First-principles data

[HSE06@PBE] cesium hexafluorosilicate (Cs2SiF6) [Fm-3m]: theoretical band gap = 9.5 eV